Computed values

compound & space group & system & theory & remark & result \\
\hline
CuAl2-type Ta$_{2}$Ni & - & Ni-site Pd, 1-in-8 replacement & HSE06 & doubtful: it includes the strain energy of another functional's geometry & energy of substitution 0.2 eV \\
Zr$_{6}$PtPd & Pm$\bar{3}$, cubic & neutral Zr-on-Pd antisite defect, simulation box of 32 atoms & PBEsol & - & density of states within about 0.4 eV of the Fermi energy 1.156 states/eV per atom \\
Sr2Co3O5 & Immm & - & OFR2 & - & density of states within about 0.4 eV of the Fermi energy 0.655 states/eV per atom; spin polarization P close to the Fermi level -61.41 %; maximum site-projected spin moment 2.219 μB \\
Sc5As4S & I4/m & - & optB88-vdW & - & density of states within about 0.4 eV of the Fermi energy 0.259 states/eV per atom \\
Ba$_{4}$Y$_{4}$SbAs$_{3}$ & Amm2, orthorhombic & - & r2SCAN & - & ΔH$_{f}$ -1.0 eV/atom \\
LaPd$_{4}$Hg & F$\bar{4}$3m, cubic & - & r2SCAN & - & density of states within about 0.4 eV of the Fermi energy 0.395 states/eV per atom \\
chalcopyrite silver aluminium diselenide & I$\bar{4}$2d, tetragonal & Ag-site Pb, 1-in-10 replacement & optB86b-vdW & doubtful: it includes the strain energy of another functional's geometry & energy of substitution 1.3 eV \\
V$_{3}$RhAu & I4mm, tetragonal & Rh-site Mn, 1-in-5 replacement & PBEsol & - & energy of substitution 0.9 eV \\
Y$_{2}$Ni$_{2}$O$_{7}$ & Fd$\bar{3}$m, cubic & neutral missing Y atom, simulation box of 44 atoms & r2SCAN & - & maximum atomic displacement in the host lattice 0.247 Å \\
Ga$_{5}$Al$_{2}$As$_{5}$Sb$_{2}$ & P1, triclinic & - & HSE06 & - & calculated maximum gap around the Fermi energy 1.339 eV; calculated ε(lowest unoccupied) − ε(highest occupied) 1.339 eV \\
BaCaCuO3 & C2/m & (100) surface, 18.6 Å film & HSE06 & doubtful & vacuum work function 1.9 eV \\
Ti6Ge2Si & P31m & neutral Ge vacancy, 54-atom cell, from the pure elements & r2SCAN & - & defect formation enthalpy ΔH$_{f}$ 3.9 eV \\
VPd$_{11}$ & Cmmm, orthorhombic & - & MACE-MPA-0 (machine-learned potential) & - & G$_{Hill}$ 56.35 GPa; isotropic Young's modulus in the Voigt–Reuss–Hill (VRH) scheme 151.2 GPa; Voigt-Reuss-Hill Poisson ratio ν$_{VRH}$ 0.342; v$_{L}$ (polycrystal) 4.588 km s⁻¹; transverse elastic wave velocity in the polycrystal 2.251 km s⁻¹; elastic Debye temperature θ$_{D}$ 303.8 K \\
CaIn$_{2}$SnBi$_{2}$ & Pmc2$_{1}$, orthorhombic & - & r2SCAN & - & lowest zone-center optical phonon frequency (negative if imaginary) 24.99 1/cm \\
Cs2RbMnO4 & Imm2 & (100) surface, 6.3 Å film & HSE06 & - & electron affinity χ 1.5 eV \\
Si$_{5}$CGe$_{4}$ & I$\bar{4}$, tetragonal & neutral missing C atom, 40-site supercell, all Δμ = 0 relative to the elemental phases & r2SCAN & - & defect formation enthalpy ΔH$_{f}$ 2.7 eV \\
(010) TiCoAs surface & Pnma, orthorhombic & film thickness 5.5 Å & PBEsol & - & density of states within about 0.2 eV of the Fermi energy 1.187 states/eV per atom \\
(100) Y$_{2}$Cu$_{2}$O$_{5}$ surface & C2/m, monoclinic & film thickness 17.2 Å & PBEsol & - & density of states within about 0.2 eV of the Fermi energy 0.306 states/eV per atom \\
CuIn$_{2}$Bi$_{2}$ & C2/c, monoclinic & - & r2SCAN & doubtful & density of states within about 0.4 eV of the Fermi energy 0.374 states/eV per atom \\
Ba2AgIn7 & C222 & Sn substituting for In (site 1 of 5), 1 in 21 & HSE06 & - & energy of substitution 0.1 eV \\
ordered In$_{0.25}$Ga$_{0.25}$Al$_{0.5}$P & No. 17 & silicon incorporated on the phosphorus sublattice (next to 4 Al), 1 out of 16 & vdW-DF2 & doubtful & net spin magnetization integrated over the cell 0.217 μB; maximum site-projected spin moment 0.037 μB \\
(010) CaMg$_{5}$Cu$_{2}$ surface & Immm, orthorhombic & film thickness 4.1 Å & HSEsol & doubtful: it includes the strain energy of another functional's geometry & surface formation energy 0.8 J/m^2 \\
ZrHgS$_{2}$ & R$\bar{3}$m, rhombohedral & neutral missing Hg atom, simulation box of 28 atoms & HSE06 & - & calculated maximum gap around the Fermi energy 0.277 eV; calculated ε(lowest unoccupied) − ε(highest occupied) 0.277 eV \\
Ba$_{2}$CaRuO$_{6}$ & Fm$\bar{3}$m, cubic & Ca-site Ta, 1-in-4 replacement & r2SCAN & not the ground state & density of states within about 0.4 eV of the Fermi energy 0.180 states/eV per atom; spin polarization P close to the Fermi level 96.47 %; net spin magnetization integrated over the cell 11 μB; maximum site-projected spin moment 1.553 μB \\
Mo6S7Br & P1 & middle pair & HSE06 & - & calculated maximum gap around the Fermi energy 0.971 eV; calculated ε(lowest unoccupied) − ε(highest occupied) 0.000 eV \\
Ti3Cu3O & Fd-3m & - & MS-B86bl & doubtful: the average over energy may be far from the value at the Fermi level itself, and can even change the other way & density of states within about 0.4 eV of the Fermi energy 0.865 states/eV per atom \\
Hf2TiNbSi8 & C222 & neutral Nb-on-Hf antisite, 36-atom cell, from the pure elements & PET-OMat-S (machine-learned potential) & - & defect formation enthalpy ΔH$_{f}$ -0.3 eV \\
LaIr$_{2}$Al$_{3}$ & Cmcm, orthorhombic & neutral La-on-Ir antisite defect, 24-site supercell, all Δμ = 0 relative to the elemental phases & PBEsol & - & defect formation enthalpy ΔH$_{f}$ 3.8 eV \\
CaPdAg & Imma, orthorhombic & - & HSE06 & - & density of states within about 0.4 eV of the Fermi energy 0.284 states/eV per atom; G$_{Hill}$ 29.80 GPa; isotropic Young's modulus in the Voigt–Reuss–Hill (VRH) scheme 78.69 GPa; Voigt-Reuss-Hill Poisson ratio ν$_{VRH}$ 0.320; v$_{L}$ (polycrystal) 4.064 km s⁻¹; transverse elastic wave velocity in the polycrystal 2.089 km s⁻¹ \\
Y$_{4}$SbBi$_{3}$ & P2/c, monoclinic & - & PBEsol & doubtful & density of states within about 0.4 eV of the Fermi energy 0.160 states/eV per atom \\
hexagonal InGaO3 & P63/mmc & Ru substituting for In, 1 in 6 & PBEsol & - & net spin magnetization integrated over the cell 1.062 μB; maximum site-projected spin moment 0.746 μB \\
ZnCdSnGeAs$_{4}$ & P1, triclinic & - & vdW-DF3-opt1 & doubtful: it includes the strain energy of another functional's geometry & mixing enthalpy with respect to P1 ZnCdGe$_{2}$As$_{4}$ and P1 ZnCdSn$_{2}$As$_{4}$ 6.325 meV atom⁻¹ \\